Simulation summary

Within GW (G0W0@PBE), BaK₂S₂ (space group P3̄m1) is found to have a calculated minimum direct band gap of 4.352 eV.
Within PBEsol, In₂AlGaAs₄ (space group Pm) (+1% axial strain in the [100] direction) is found to have a calculated minimum direct band gap of 0.173 eV.
Within B3LYP, lithium fluoride (LiF) (space group Pm3̄m) is found to have a calculated minimum direct band gap of 11.41 eV. When LiF (Fm-3m) is measured, the band gap is 13.6 eV (direct).
rutile zinc difluoride (space group P4₂/mnm) was studied in HSE06, where its calculated minimum direct band gap equals 6.070 eV. Experimentally, it has a band gap of 7.0 eV.
HCdOCl (space group P6₃mc) was studied in HSE06@PBE, where its calculated minimum direct band gap equals 3.837 eV.
GaAl₂F₉ (space group P4/mmm) was studied in PBE0@PBE, where its calculated minimum direct band gap equals 9.017 eV.
Ge₃SiO₈ (space group C2/m) was studied in PBEsol, where its calculated minimum direct band gap equals 2.337 eV.
Within PBE, chalcopyrite cadmium tin phosphide (space group I4̄2d) is found to have a calculated minimum direct band gap of 0.442 eV. Experimentally, it has a band gap of 1.17 eV (chalcopyrite).